Computed values

At the an optimally tuned hybrid (PBE-based) level, Ga₂CuLi₄AsS₈ (P4̄2m) shows a tuned share of exact exchange at short range of 31.1 % and a spread of the Wannier function that it's tuned on of 2.89 Å².
At the an optimally tuned hybrid (PBE-based) level, MgPb₂Se₃ (P3̄m1) shows a tuned share of exact exchange at short range of 23.4 % and a spread of the Wannier function that it's tuned on of 5.04 Å².
According to an optimally tuned hybrid (PBE-based), GaCd₂AgSe₂S₂ (Cm) has a tuned share of exact exchange at short range of 33.4 % and a spread of the Wannier function that it's tuned on of 2.84 Å².
According to an optimally tuned hybrid (PBE-based), chalcopyrite AlAgTe₂ has a tuned share of exact exchange at short range of 34.7 % and a spread of the Wannier function that it's tuned on of 3.22 Å².
According to an optimally tuned hybrid (PBE-based), ordered LiGa₀.₂₅Al₀.₇₅O₂ (R3̄m) has a tuned share of exact exchange at short range of 32.8 % and a spread of the Wannier function that it's tuned on of 0.88 Å².
At the an optimally tuned hybrid (PBE-based) level, CuIn17Sb6S36 (Pm) shows a tuned share of exact exchange at short range of 22.3 % and a spread of the Wannier function that it's tuned on of 2.54 Å².
According to an optimally tuned hybrid (PBE-based), MgBe3Te4 (I-42m) has a tuned share of exact exchange at short range of 38.6 % and a spread of the Wannier function that it's tuned on of 2.93 Å².
According to an optimally tuned hybrid (PBE-based), K₂InHF₂S₂ (C222₁) has a tuned share of exact exchange at short range of 29.0 % and a spread of the Wannier function that it's tuned on of 2.02 Å².
According to an optimally tuned hybrid (PBE-based), Sr4CuSbTe3 (P63/mmc) has a tuned share of exact exchange at short range of 32.3 % and a spread of the Wannier function that it's tuned on of 4.24 Å².
At the an optimally tuned hybrid (PBE-based) level, ordered InTe₀.₅Se₂.₅ (R3m) shows a tuned share of exact exchange at short range of 28.1 % and a spread of the Wannier function that it's tuned on of 2.80 Å².
According to an optimally tuned hybrid (PBE-based), Ga8Sb3Se8 (P-3) has a tuned share of exact exchange at short range of 25.5 % and a spread of the Wannier function that it's tuned on of 2.69 Å².
According to an optimally tuned hybrid (PBE-based), SnZnLi₂Te₄ (I4̄) has a tuned share of exact exchange at short range of 35.4 % and a spread of the Wannier function that it's tuned on of 2.90 Å².